Compound  Case  Method  Remark  Bond length C-H [Å]  Shortest bond length C-O [Å]  Longest bond length C-O [Å]  Bond length C-C (to the surface) [Å]  Height above the adsorbate-free surface's top heavy atom [Å]
amorphous SiO2 with 2.1 OSiMe3 and 2.1 OH per nm²  C atom (in CH2O2; bonded to H and 2 O, and to C of the surface) of reacted HCOOH (turned into C2H5O2 (with CH3 from the slab, on Si)), coverage 0.69 per nm²  r2SCAN+rVV10  one small patch, and a learned potential made the glass; the surface is metastable, as it has a lower form; other products may be lower  1.10  1.40  1.42  1.51  -0.6